Cu3Fe2Pd3 [#71] | DFT-r2SCAN | Fe–Pd nearest-neighbor distance: 2.56 Å | Pd–Cu nearest-neighbor distance: 2.60 Å
TlCuUS4 [P21/m] | DFT-r2SCAN | Cu–S nearest-neighbor distance: 2.25 Å | U–S nearest-neighbor distance: 2.58 Å | Tl–S nearest-neighbor distance: 3.08 Å
TlMgMnTe3 [P21/m] | r2SCAN+rVV10 | Mn–Te nearest-neighbor distance: 2.75 Å | Mg–Te nearest-neighbor distance: 2.77 Å | Tl–Te nearest-neighbor distance: 3.36 Å
ZnHfN2 [P3m1] | DFT-r2SCAN | Zn–N nearest-neighbor distance: 1.93 Å | Hf–N nearest-neighbor distance: 2.11 Å
AuGe4Ni2 [#166] | DFT-r2SCAN | Ni–Ge nearest-neighbor distance: 2.39 Å | Ni–Au nearest-neighbor distance: 2.59 Å
Al10Ba3O20Ti [#12] | DFT-r2SCAN | Al–O nearest-neighbor distance: 1.74 Å | Ti–O nearest-neighbor distance: 1.90 Å | Ba–O nearest-neighbor distance: 2.56 Å
AuGaTe2 [#1] | r2SCAN+rVV10 | Au–Ga nearest-neighbor distance: 2.50 Å | Ga–Te nearest-neighbor distance: 2.58 Å
HgAs2S4 [C2/m] | r2SCAN+rVV10 | As–S nearest-neighbor distance: 2.26 Å | Hg–S nearest-neighbor distance: 2.36 Å
NiPdB [Fdd2] | DFT-r2SCAN | Ni–B nearest-neighbor distance: 2.02 Å | Pd–B nearest-neighbor distance: 2.17 Å
CaNa2S4Te [#74] | DFT-r2SCAN | Te–S nearest-neighbor distance: 2.66 Å | Ca–S nearest-neighbor distance: 2.81 Å | Na–S nearest-neighbor distance: 2.83 Å
K2Mg2S2Se [#12] | r2SCAN+rVV10 | Mg–S nearest-neighbor distance: 2.48 Å | Mg–Se nearest-neighbor distance: 2.48 Å | K–Se nearest-neighbor distance: 3.19 Å
MoTeO6 [R-3] | DFT-r2SCAN | Mo–O nearest-neighbor distance: 1.90 Å | Te–O nearest-neighbor distance: 1.91 Å
MgCrF5 [P212121] | r2SCAN+U | Cr–F nearest-neighbor distance: 1.85 Å | Mg–F nearest-neighbor distance: 1.91 Å
Br3CsHg [#221] | r2SCAN+rVV10 | Hg–Br nearest-neighbor distance: 2.78 Å | Cs–Br nearest-neighbor distance: 3.92 Å
PdPt2Sn4 [#12] | DFT-r2SCAN | Pt–Sn nearest-neighbor distance: 2.69 Å | Pd–Sn nearest-neighbor distance: 2.72 Å
CoHf3Si3 [#12] | DFT-r2SCAN | Co–Si nearest-neighbor distance: 2.23 Å | shortest Si–Si bond length: 2.39 Å | Hf–Si nearest-neighbor distance: 2.66 Å
PdSi2Sr [#63] | DFT-r2SCAN | Pd–Si nearest-neighbor distance: 2.43 Å | shortest Si–Si bond length: 2.44 Å | Sr–Si nearest-neighbor distance: 3.25 Å
CdCsF4K [#107] | DFT-r2SCAN | Cd–F nearest-neighbor distance: 2.19 Å | Cs–F nearest-neighbor distance: 2.76 Å | K–F nearest-neighbor distance: 2.82 Å
BaSrZn2Sn2 [P-3m1] | DFT-r2SCAN | Zn–Sn nearest-neighbor distance: 2.69 Å | Sr–Zn nearest-neighbor distance: 3.49 Å | Ba–Sn nearest-neighbor distance: 3.66 Å
AgCsNpSe3 [#63] | r2SCAN+rVV10 | Ag–Se nearest-neighbor distance: 2.59 Å | Np–Se nearest-neighbor distance: 2.86 Å | Cs–Se nearest-neighbor distance: 3.59 Å
GaNb2Pt [#123] | DFT-r2SCAN | shortest Nb–Nb bond length: 2.76 Å | Pt–Ga nearest-neighbor distance: 2.76 Å
AgRu2Zn9 [#123] | DFT-r2SCAN | Ru–Zn nearest-neighbor distance: 2.61 Å | shortest Zn–Zn bond length: 2.62 Å | Ag–Zn nearest-neighbor distance: 2.68 Å
Ba3Pd2Ag [R-3c] | DFT-r2SCAN | Pd–Ag nearest-neighbor distance: 2.73 Å | Ba–Pd nearest-neighbor distance: 3.24 Å
CeCoSb2 [#129] | DFT-r2SCAN | Co–Sb nearest-neighbor distance: 2.56 Å | shortest Sb–Sb bond length: 3.10 Å | Ce–Co nearest-neighbor distance: 3.17 Å
F6FeTc [#2] | r2SCAN+U | Tc–F nearest-neighbor distance: 1.94 Å | Fe–F nearest-neighbor distance: 2.05 Å
Li2SrSe2 [P-3m1] | DFT-r2SCAN | Li–Se nearest-neighbor distance: 2.58 Å | Sr–Se nearest-neighbor distance: 3.11 Å
Si3Y5 [#140] | DFT-r2SCAN | shortest Si–Si bond length: 2.67 Å | Y–Si nearest-neighbor distance: 2.93 Å
GaPd8Te2 [#71] | DFT-r2SCAN | Pd–Ga nearest-neighbor distance: 2.52 Å | Pd–Te nearest-neighbor distance: 2.64 Å
TiCuP [Pnma] | DFT-r2SCAN | Cu–P nearest-neighbor distance: 2.34 Å | Ti–P nearest-neighbor distance: 2.52 Å
HoK2S4Sc [#10] | DFT-r2SCAN | Sc–S nearest-neighbor distance: 2.63 Å | Ho–S nearest-neighbor distance: 2.72 Å | K–S nearest-neighbor distance: 3.13 Å
MnNbRhTi [#99] | DFT-r2SCAN | Ti–Rh nearest-neighbor distance: 2.61 Å | Ti–Mn nearest-neighbor distance: 2.66 Å | Nb–Mn nearest-neighbor distance: 2.82 Å
Li4TmY3Te8 [R-3m] | r2SCAN+rVV10 | Li–Te nearest-neighbor distance: 3.02 Å | Tm–Te nearest-neighbor distance: 3.04 Å | Y–Te nearest-neighbor distance: 3.07 Å